At the HSE06 level, Ta on Hf's site next to interstitial H in HfZrO4 [Pc] (an ordered alloy, in its lowest form at each charge) (remark: the supercell may bias an open shell's anisotropy; not checked against measurements) shows an ε(0/-1) − E_VBM at ΔV/V = -1.5% (hydrostatic) of 4.843 eV, an ε(0/-1) − E_VBM at ΔV/V = +1.5% (hydrostatic) of 4.722 eV, a CTL (0/-1) referenced to the valence band edge, -2% in-plane biaxial strain on (001) of 4.686 eV, a (0/-1) charge transition level above the VBM at -1% strain under uniaxial stress along [100] of 4.759 eV and a (0/-1) charge transition level above the VBM at +1% strain under uniaxial stress along [100] of 4.801 eV.